Computed values

rev-vdW-DF2 predicts that Hg substituting for In (site 3 of 3) in Ba2AuIn4Ge3 in P-4m2 (25% Hg) has an electronic density of states near the Fermi level (within about 0.4 eV) of 0.446 states/eV per atom.
r2SCAN predicts that the (0 0 1) surface of ZrAu in P4/nmm (12.6 Å thick layer) has an electronic density of states near the Fermi level (within about 0.2 eV) of 0.685 states/eV per atom.
ωB97X gives a S dopant on a Cl site (site 1 of 2) in Na₂CdSnCl₆ in R3 (1 in every 24 substituted) (remark: doubtful) a theoretical largest eigenvalue gap in the neighborhood of the Fermi level of 5.587 eV.
HSE06 gives the (1 0 0) surface of Hf₂Zr₃Rh₃ in Immm (5.1 Å thick layer) (remark: doubtful: it includes the strain energy of another functional's geometry) a γ_surf of 2.17 J/m^2.
MS0 gives the (001) surface of PdAu2Al6 in Immm (12.6 Å film) a work function of 4.57 eV.
mBEEF predicts that a neutral Rb-site vacancy in Rb₂PtH₆ in Fm3̄m (36-atom simulation cell) has a total spin magnetic moment of the cell of 0.999 μB and a maximum atom-resolved spin moment of 0.047 μB.
r2SCAN+SOC predicts that Pt substituting for Pd (12-fold site) in SrPd6Si4 in P-6m2 (1 in 18) (remark: doubtful: it includes the strain energy of another functional's geometry) has a ΔE_sub of -0.23 eV.
r2SCAN+D3(BJ) predicts that the (0 0 1) surface of Cu₃Nb₂O₈ in P1̄ (5.8 Å thick layer) (remark: not the ground state) has an ionization energy of 6.61 eV.
LDA predicts that a Br dopant on a Te site in rock-salt gallium telluride (1 in every 27 substituted) (remark: doubtful) has an electronic density of states near the Fermi level (within about 0.4 eV) of 0.471 states/eV per atom.
r2SCAN gives a Si dopant on an As site (6-fold site) in a sheet of arsenic triselenide (As₂Se₃) (dopant: Si, 12.5%) a thickness between the outermost atoms of 5.991 Å, an avg. dopant–NN distance (6 neighbors) of 2.500 Å and a relative variation of the area per atom of 0.354 %.
SevenNet-l3i5+D3(BJ) (machine-learned potential) gives zinc metasilicate (ZnSiO₃) in Pnc2 (remark: without LO-TO splitting) a highest optical phonon frequency at Γ of 790 cm⁻¹.
N12 predicts that the (101̄0) surface of Ni₂CuIn₂ in P3̄m1 (10.7 Å thick layer) (remark: doubtful: it includes the strain energy of another functional's geometry) has a γ_surf of 1.51 J/m^2.
PBEsol gives Mo substituting for Al (next to 8 Al and 4 Ti) in TiAl2 in I41/amd (1 in 16) an electronic density of states near the Fermi level (within about 0.4 eV) of 0.508 states/eV per atom.
rVV10 gives InGa₅Te₃Se₃ in Cm a theoretical band gap Eg of 0.43 eV.
PBEsol gives a slab cut parallel to the (100) plane of Ca₄Sb₂N (thickness ≈ 10 Å, indices referred to the ordered cell, Zn substituted for the outermost Ca) a work function of 3.13 eV.
r2SCAN+D3(BJ) predicts that a Na dopant on a Zr site in Ti₄Zr₂C₅ in C2/m (1 in every 6 substituted) has a ΔE_sub of 3.86 eV.
WC predicts that Be₄SbAsN₆ in Cm (remark: doubtful: it includes the strain energy of another functional's geometry) has an E_mix (ref. Be₂SbN₃ and Be₂AsN₃, both Cmc21) of 8.681 meV atom⁻¹.
PBEsol gives a neutral Mn-site vacancy (site 2 of 2) in SrMnBi₂ in C2 (supercell size: 32 atoms, reference: pure elements) an E_form of -0.13 eV.
r2SCAN+rVV10 gives the (1 0 0) surface of CaNiRuGe₂ in I4̄m2 (8.0 Å thick layer) a γ_surf of 1.76 J/m^2.
mBEEF predicts that the (1 1 0) surface of MgYPt₂ in Fm3̄m (7.0 Å thick layer) (remark: doubtful) has a work function of 3.82 eV.
HSE06 gives AgAlSnTe₄ in I4̄ a theoretical largest eigenvalue gap in the neighborhood of the Fermi level of 1.355 eV and a theoretical E_gap (HOMO-LUMO) of 1.355 eV.
rev-vdW-DF2 predicts that the (1 1 0) surface of La₅As₄Bi in I4/mmm (9.3 Å thick layer) (remark: doubtful: it includes the strain energy of another functional's geometry) has a γ_surf of 0.69 J/m^2.
r2SCAN predicts that a neutral Sc-site vacancy (12-fold site) in Sc₆RuBi₂ in P6̄2m (27-atom simulation cell) has an electronic density of states near the Fermi level (within about 0.4 eV) of 0.854 states/eV per atom.
LDA gives the (0 0 1) surface of MnCoPt₂Ni₂ in P2/m (12.7 Å thick layer) a theoretical band gap Eg of 0.00 eV.
r2SCAN gives the (10-11) surface of Au4In2Sb in R-3m (15.6 Å film) a γ_surf of 0.47 J/m^2.
SG4 predicts that ordered Sb₃Te₀.₅Se₁.₅ in Pm has a cell volume per atom of 27.3 Å3/atom.
SevenNet-0 (machine-learned potential) predicts that Cd substituting for In in Pd3InSn2 in C2/m (1 in 6) has a ΔE_sub of 0.26 eV.
PBEsol gives the (010) surface of Cd4ZnS5 in Imm2 (10.2 Å film) an ionization energy of 5.94 eV.
HISS predicts that Sc₃Zr₂N₄ in R3̄m has an electronic density of states near the Fermi level (within about 0.2 eV) of 0.245 states/eV per atom.
PBEsol gives a neutral Pt-on-Ga antisite defect (4-fold site) in ordered LaPt₂Ga₁.₅Al₀.₅ in P4̄m2 (30-atom simulation cell) an electronic density of states near the Fermi level (within about 0.4 eV) of 0.629 states/eV per atom.
r2SCAN gives a Hf dopant on a Sc site in Sc₄Zr in C2/m (1 in every 24 substituted) a ΔE_sub of 0.07 eV.
vdW-DF-cx predicts that the (112̄0) surface of V₃AgS₆ in R3̄ (8.2 Å thick layer) (remark: doubtful: the cells may differ in a second way, such as a distortion that only some of them made, so their differences needn't come from the stated change) has an electronic density of states near the Fermi level (within about 0.2 eV) of 0.523 states/eV per atom.